Simulation summary

SCAN predicts that C2H5O3Re [#14] (at 6 gigapascals) has a CBM effective mass of 3.15 m_e.